crystal & space group & case & functional & remark & result \\
\hline
indium gallium zinc oxide & P2/m, no. 10 & point defect Re$_{\mathrm{Ga}}$, no cation disorder, net spin moment per supercell 1 μB in charge state +3 and 2 μB in charge state +2 & DD-r²SCAN & from an extrapolated curve; such barriers missed their lab check, and real ones can be far lower & classical electron capture barrier at charge +3 from the configuration coordinate diagram 0.49 eV; classical hole-capture energy barrier from the crossing of the configuration-coordinate curves, initial charge +2 0.07 eV \\
methylated a-SiO$_{2}$ slab modeling SiOCH, bearing 2.8 Si-CH$_{3}$ groups and 1.4 OH groups per nm² & - & reaction O-H* + CoCp(CO)2 → O-Co(CO)2* + CpH (CoCp(CO)2 = dicarbonyl(cyclopentadienyl)cobalt), A = 1.45 nm², P = 10 Pa & transition-state theory on optB88-vdW//r²SCAN+rVV10 & not checked against measurements; a structure isn't fully relaxed; one patch of a glass that a learned potential made; the slab may have a lower form & Arrhenius-form activation energy for release of the gaseous product from the surface at 250 °C 0.71 eV; log10(k$_{des}$/s⁻¹) of the gaseous product at 250 °C 10.4 \\